DFT results

Compound & Space group & System & Theory & Remark & Result \\
\hline
HfMoO5 & Pm & +3% biaxial strain in the (001) plane & PET-OMat-S+D3(BJ) (machine-learned potential) & - & energy relative to the unstrained cell 18.85 meV/atom; mean in-plane stress, positive in tension 6.753 GPa \\
TiNbCo4 & Pmma & +2.4% biaxial strain in the (010) plane & DFT (PBEsol) & doubtful & shortest distance from Nb to its first shell of neighbours 2.724 Å \\
KLaZr2O6 & Pmm2 & - & DFT (r2SCAN) & doubtful & hole mass (harmonic mean over directions) 2.087 m_e \\
CsCl-type cobalt monosilicide & Pm3̄m, #221 & - & DFT (PBEsol) & - & volume 10.5 Å³/atom \\
tetragonal Fe₂Pt₃Ni₃ & P4mm, #99 & - & MACE-MPA-0 (machine-learned potential) & - & lowest optical phonon at the zone centre (negative if imaginary) 95.45 cm⁻¹ \\
hexagonal Ti₂V₂AlN₃ & P6₃mc, #186 & under an applied pressure of 12 GPa & DFT (PBEsol) & - & density of states within about 0.4 eV of the Fermi level 0.540 states/eV per atom \\
trigonal W₄Se₇Te & P3m1, #156 & biaxially strained by -1.5% in the (0001) plane & PBE+D3(BJ) & - & lattice constant a 3.257 Å; lattice constant c 25.98 Å; density 9.850 g/cm³; mean distance to the nearest neighbour 2.545 Å; shortest distance from Se to its first shell of neighbours 2.524 Å; longest distance from Se to its first shell of neighbours 2.532 Å \\
β-carborundum & - & - & DFT (PBE) & - & energy relative to the Cm structure -724.0 meV/atom \\